1. Pt(111)/w-Al0.67Sc0.33N(0001)/Pt(111) capacitor in short circuit, 8 cation planes thick, ordered alloy with zigzag chains of the rarer cation, fcc Pt strained to fit the film, abrupt single-domain model, polarized from bottom to top, with one added H atom in the bottom electrode, one per 55 Å², neutral cell: RPBE on r2SCAN+rVV10 geometries (remark: not checked against measurements) added-H formation energy with H2 at 0 K as reference, no corrections 0.48 eV
2. a shorted capacitor of polar (Pca21) Hf0.5Zr0.5O2 (001) between Ti-ended TiN(111) electrodes, 8 cation planes thick, ordered alloy, rock-salt TiN strained to fit the film, abrupt single-domain model, polarization counted from cubic fluorite, polarized from bottom to top, with one added H atom between cation planes 1 and 2 from the bottom, one per 79 Å², neutral cell: PBEsol on r2SCAN+rVV10 geometries (remark: not checked against measurements; the defect may be spread over several sites; the film became distorted at an interface) added-H formation energy with H2 at 0 K as reference, no corrections 0.11 eV